| formula | space group | system | method | remark | result | measured |
|---|---|---|---|---|---|---|
| SrCdCu2As2 | #164 | - | SCAN | - | mean density of states in a window of roughly ±0.2 eV centred on EF 0.120 states/eV per atom | - |
| V3SnO8 | #3 | - | r²SCAN | - | enthalpy of formation -2.44 eV/atom | - |
| CsKMoOF5 | Imm2 | - | HSE | - | lattice parameter a 6.375 Å; lattice constant b 6.321 Å; unit cell dimension c 9.260 Å; crystallographic density Dx 3.373 g cm⁻³; average nearest-neighbor distance ⟨dNN⟩ 2.131 Å; distance from cesium to the closest atom in its first coordination shell 3.135 Å | - |
| Cd3Hg2ZnTe6 | #156 | (0001) plane strained biaxially by +0.8% | GGA-PBEsol | - | strain energy 0.901 meV atom⁻¹; direction-averaged in-plane stress σip (positive for tension) 0.603 GPa | - |
| Mn4AgC2As | #187 | - | r²SCAN | - | bulk modulus K 123 GPa | - |
| BaCa4Te3Se2 | #8 | (010) plane strained biaxially by +2.4% | GGA-PBEsol | - | calculated smallest direct gap 1.771 eV | - |
| SnGe4SiN8 | #6 | strained +5.4% in shear between [100] and [010] | r²SCAN | - | average nearest-neighbor distance ⟨dNN⟩ 1.817 Å; distance from tin to the closest atom in its first coordination shell 1.946 Å; maximum first-shell Sn–neighbour separation r_max 2.014 Å | - |
| Re3Ru | Imm2 | -3.6% uniaxial strain along [001] | PET-OMat-S (machine-learned potential) | - | mean atomic volume 14.5 Å^3/atom | - |
| Cu2SnS2Te | #44 | - | SG4 | - | Voigt–Reuss–Hill shear modulus 23.50 GPa; aggregate Young's modulus Y (VRH) 63.26 GPa; Poisson's ratio (Hill) 0.346; aggregate compressional wave velocity VP 4.248 km/s; shear sound speed (polycrystalline) 2.060 km/s; Debye temperature from elastic wave velocities 246.4 K | - |
| Zr2Ru6C | Fm-3m | on the lattice of Ti2Ru6C | GGA-PBEsol | - | reflectance at 589 nm 45.91 %; refractive index at 589 nm 3.519; optical extinction coefficient at a wavelength of 589 nm 2.367; refractive index at 193 nm 1.453; optical extinction coefficient at a wavelength of 193 nm 2.519 | - |
| Cd3Zn2Se2Te3 | #44 | - | Stillinger-Weber (force field) | without LO-TO splitting | ω_max(Γ) 305 cm⁻¹ | - |
| indium antimonide | #160 | in the BiSb lattice | PET-MAD-S 1.6 (machine-learned potential) | - | bulk modulus K 18 GPa | unstrained InSb (zincblende, F-43m): bulk modulus = 47 GPa |
| Pt2PbGe2 | P63/mmc | - | PET-MAD-S 1.6 (machine-learned potential) | - | enthalpy of formation -0.37 eV/atom | - |
| SrMg2AlGe | #107 | - | r²SCAN | - | mean atomic volume 24.3 Å^3/atom | - |
| HfCrRuAl | #216 | parallel spin alignment | HSE | - | largest local magnetic moment (spin contribution) 3.252 μ_B | - |
| SrPb2Te3 | #164 | - | r²SCAN | - | mean atomic volume 36.0 Å^3/atom | - |
| AuCoO2 | #194 | - | HSE | - | calculated band gap Eg 1.44 eV | - |
| Hf4Pt4TlInSb2 | I-4 | - | OFR2 | - | hole effective mass (harmonic mean over directions) 0.406 m_e | - |
| cesium vanadium trichloride | #194 | - | PBEsol+DMFT | - | maximum dynamically screened moment of a d shell in the paramagnetic state 2.902 μ_B; largest equal-time local magnetic moment of any d shell 2.999 μ_B | - |
| Ni3Tl2SeS | #160 | - | HSE | - | mean density of states in a window of roughly ±0.2 eV centred on EF 0.198 states/eV per atom | - |
| Ge4Si7C | #156 | (0001) plane strained biaxially by +0.75% | DFT-LDA | - | mean atomic volume 19.0 Å^3/atom | - |
| Y4Li4Se3STe4 | #6 | - | HSE | - | average of the 7 shortest interatomic distances from the Li site 3.002 Å | - |
| CrAsSiO | #59 | parallel spin alignment | HSE | - | total magnetic moment per atom 0.98 μB per atom | - |
| ScMn2P2 | #139 | - | optPBE-vdW | - | mean density of states in a window of roughly ±0.2 eV centred on EF 0.773 states/eV per atom; near-EF spin polarization -31.95 %; largest local magnetic moment (spin contribution) 0.785 μ_B | - |